Simulation summary

Formula, Space group, Case, Functional, Remark, Result, measured
Mg2SiO4, Fd-3m, "Sr substituting for Mg, 1 in 8", HISS, -, calculated largest energy gap near the Fermi level 7.053 eV; calculated energy of the lowest unoccupied state relative to the highest occupied state 7.053 eV, "undoped Mg2SiO4 (forsterite, Pnma): band gap = 7.8 eV"
(1 1 1) L12 Cu3Zn surface, -, 6.3 Å thick film, LDA, "doubtful: the k-mesh, or the interpolation on it, may be too coarse", average DOS within approximately ±0.2 eV of the Fermi level 0.385 states/eV per atom, -
Hf4SeS, P-6m2, "Ti substituting for Hf (3-fold site), 1 in 16", GGA-PBEsol, -, substitution energy E_sub 0.23 eV, -
3R-LaCuO2, -, "Cr dopant on a Cu site, sublattice concentration 1/8", r2SCAN+rVV10, "doubtful: differences from other cells or methods may come from unequal k-meshes, smearings or other settings", largest on-site spin moment 3.350 Bohr magnetons, -
Mg2 N3 Ta1, C2/m, "Zr dopant on a Ta site, sublattice concentration 1/6", r²SCAN, -, cell length a 5.378 angstrom; unit-cell parameter b 9.295 angstrom; length of lattice vector c 5.367 angstrom; ⟨d⟩ from the doped site to its 6 NNs 2.185 angstrom; change in average atomic volume 1.288 %, -
Mn12Ge2SnSi, Fm-3, -, r²SCAN, "doubtful: the cells may be in different spin or electronic states, so their differences needn't come from the stated change", formation energy referenced to the Pm-3 phases of Mn6GeSi and Mn6GeSn -51.56 meV atom⁻¹, -
(0 0 1) Bi1 In1 Sn3 surface, P2_1/m, 8.7 Å thick film, GGA-PBEsol, -, WF 4.19 eV, -
avogadrite (potassium borofluoride), Pnma, "(1 0 0) facet, 13.0 Å thick film", r²SCAN, doubtful, calculated electronic band gap 8.18 eV, -
(1 0 0) Bi1 Te3 Y4 surface, I4/mmm, 15.3 Å thick film, GGA-PBEsol, -, calculated electronic band gap 0.00 eV, -
(1 0 0) B1 Ca1 Co2 P1 surface, I4mm, 7.2 Å thick film, HSE12s, -, average DOS within approximately ±0.2 eV of the Fermi level 0.341 states/eV per atom, -
(1 0 1) Ca1 La2 O2 surface, I4/mmm, 12.0 Å thick film, HSE12, doubtful: it includes the strain energy of another functional's geometry, specific surface energy 0.59 J/m², -
As3 Ga3 In2 Sb2, Imm2, -, GGA-PBEsol, -, calculated electronic band gap 0.00 eV, -
(1 0 0) Cu2 Mg1 Zn4 surface, I4/mmm, 9.5 Å thick film, HSE12s, -, calculated electronic band gap 0.00 eV, -
Cd5S4Se, I-4, "(100) surface, 18.6 Å film", HISS+SOC, -, IP 6.76 eV, -
As1 Ga3 P2, Cc, -, HSE, -, mean atomic volume 21.2 Å^3/atom, -
Co2Pt3Ni4, C2/m, "Ag substituting for Pt (next to 3 Co, 7 Ni and 2 Pt), 1 in 12", rMS-RPBEl, -, average DOS within approximately ±0.4 eV of the Fermi level 0.923 states/eV per atom; spin polarization P close to the Fermi level -58.12 %; cell spin magnetic moment 31.53 Bohr magnetons; largest on-site spin moment 2.034 Bohr magnetons, -